First-principles data

wurtzite aluminum nitride (space group P63mc), Sc at the Al position (Sc_Al), neutral, 1e20 defects/cm³, averaged over directions by PBEsol (partly with r²SCAN force constants) + T-matrix and Boltzmann transport (remark: the same calculation in r2SCAN missed its lab check) -> k_L (T = 300 K, boundary scattering length 20 nm) 30.6 W/m·K, k_L (T = 300 K, boundary scattering length 100 nm) 68.1 W/m·K, k_L (T = 300 K, boundary scattering length 1000 nm) 120 W/m·K
4H-SiC (space group P63mc), Se on C's site, 4H polytype, hexagonal (h) C site, neutral, 1e20 defects/cm³, averaged over directions by r²SCAN + T-matrix and Boltzmann transport (remark: this method missed its lab check) -> κ_L (300 K, defect mass perturbation only) 192 W/m·K, κ_L (300 K, defect IFC perturbation only) 272 W/m·K
cubic carbon (space group Fd-3m), W substitutional (W_C), charge +1, 1 unpaired electron, no free-carrier scattering by HSE06 (partly with r²SCAN force constants) + T-matrix and Boltzmann transport (remark: the same calculation in r2SCAN missed its lab check on dopants that give free carriers; leaves out scattering by the defect's spin or reorientation; rough, as its electronic state depends on the k-points; the force constants are rough) -> κ_ph (T = 300 K, n_def = 1 × 10¹⁷ cm⁻³) 2560 W/m·K, lattice component of the thermal conductivity at room temperature with 1 × 10¹⁸ defects per cm³ 2270 W/m·K, k_L (300 K, defect conc. 1e19 cm⁻³) 1330 W/m·K, κ_latt(300 K) at a defect concentration of 1×10²⁰ cm⁻³ 349 W/m·K
zinc-blende AlP (space group F-43m), H on P's site, charge +2, H relaxed off the site, no free-carrier scattering, 1e20 defects/cm³ by PBEsol (partly with r²SCAN force constants) + T-matrix and Boltzmann transport (remark: the same calculation in r2SCAN missed its lab check on dopants that give free carriers; the defect's scattering is probably a little low) -> κ_L (300 K, defect IFC perturbation only) 31.7 W/m·K
rhombohedral indium gallium zinc oxide (space group R3m), Fe at the In position (Fe_In), ordered model, charge +2, 3 unpaired electrons, no free-carrier scattering, averaged over directions by r²SCAN + T-matrix and Boltzmann transport (remark: this method missed its lab check on dopants that give free carriers; the defect's scattering is probably a little low; leaves out scattering by the defect's spin or reorientation; the change in the bonds probably reaches beyond the atoms calculated; the real, disordered material conducts heat much less well) -> κ_ph (T = 300 K, n_def = 1 × 10¹⁷ cm⁻³) 24.8 W/m·K, lattice component of the thermal conductivity at room temperature with 1 × 10¹⁸ defects per cm³ 24.7 W/m·K, k_L (300 K, defect conc. 1e19 cm⁻³) 24.0 W/m·K, κ_latt(300 K) at a defect concentration of 1×10²⁰ cm⁻³ 20.0 W/m·K, κ_ph (T = 300 K, n_def = 1 × 10²¹ cm⁻³) 11.3 W/m·K
alpha-alumina, Mn at the Al position (Mn_Al), charge +1, 3 unpaired electrons, no free-carrier scattering, 1e20 defects/cm³, averaged over directions by HSE06 (partly with r²SCAN force constants) + T-matrix and Boltzmann transport (remark: the same calculation in r2SCAN missed its lab check on dopants that give free carriers; leaves out scattering by the defect's spin or reorientation) -> κ_L (300 K, defect mass perturbation only) 34.7 W/m·K
BN (space group F-43m), Be on B's site, charge -1, no free-carrier scattering, 1e20 defects/cm³ by r²SCAN + T-matrix and Boltzmann transport (remark: this method missed its lab check on dopants that give free carriers; the defect's scattering is probably a little low) -> κ_L (300 K, defect IFC perturbation only) 685 W/m·K
diamond-cubic germanium (space group Fd-3m), Al interstitial (Al_i), charge +1, no free-carrier scattering by HSE06 (partly with r²SCAN force constants) + T-matrix and Boltzmann transport (remark: the same calculation in r2SCAN missed its lab check on dopants that give free carriers; from a small supercell, whose images affect the defect strongly) -> κ_ph (T = 300 K, n_def = 1 × 10¹⁷ cm⁻³) 66.4 W/m·K, lattice component of the thermal conductivity at room temperature with 1 × 10¹⁸ defects per cm³ 65.9 W/m·K, k_L (300 K, defect conc. 1e19 cm⁻³) 61.9 W/m·K, κ_latt(300 K) at a defect concentration of 1×10²⁰ cm⁻³ 45.6 W/m·K, κ_ph (T = 300 K, n_def = 1 × 10²¹ cm⁻³) 23.4 W/m·K
monoclinic gallium oxide, As at the O position (As_O), threefold (two tetrahedral Ga neighbors) O site, charge +1, no free-carrier scattering, 1e20 defects/cm³, averaged over directions by PBEsol (partly with r²SCAN force constants) + T-matrix and Boltzmann transport (remark: the same calculation in r2SCAN missed its lab check on dopants that give free carriers; the defect's scattering is probably a little low) -> k_L (T = 300 K, boundary scattering length 20 nm) 4.70 W/m·K, k_L (T = 300 K, boundary scattering length 100 nm) 7.05 W/m·K, k_L (T = 300 K, boundary scattering length 1000 nm) 10.4 W/m·K
wurtzite beryllium oxide (space group P63mc), Zn at the Be position (Zn_Be), charge -2, no free-carrier scattering, 1e20 defects/cm³, averaged over directions by r²SCAN + T-matrix and Boltzmann transport (remark: this method missed its lab check on dopants that give free carriers; the defect's scattering is probably a little low) -> k_L (T = 300 K, boundary scattering length 20 nm) 34.5 W/m·K, k_L (T = 300 K, boundary scattering length 100 nm) 60.0 W/m·K, k_L (T = 300 K, boundary scattering length 1000 nm) 82.8 W/m·K
bixbyite indium oxide (space group Ia-3), Ca at the In position (Ca_In), C2-symmetric In site, charge -1, no free-carrier scattering by HSE06 (partly with r²SCAN force constants) + T-matrix and Boltzmann transport (remark: the same calculation in r2SCAN missed its lab check on dopants that give free carriers; the defect's scattering is probably a little low) -> κ_ph (T = 300 K, n_def = 1 × 10¹⁷ cm⁻³) 12.8 W/m·K, lattice component of the thermal conductivity at room temperature with 1 × 10¹⁸ defects per cm³ 12.8 W/m·K, k_L (300 K, defect conc. 1e19 cm⁻³) 12.7 W/m·K, κ_latt(300 K) at a defect concentration of 1×10²⁰ cm⁻³ 12.3 W/m·K, κ_ph (T = 300 K, n_def = 1 × 10²¹ cm⁻³) 9.89 W/m·K
zincblende gallium arsenide (space group F-43m), C at the As position (C_As), charge -1, no free-carrier scattering, 1e20 defects/cm³ by r²SCAN + T-matrix and Boltzmann transport (remark: this method missed its lab check on dopants that give free carriers; the defect's scattering is probably a little low) -> κ_L (300 K, defect IFC perturbation only) 32.6 W/m·K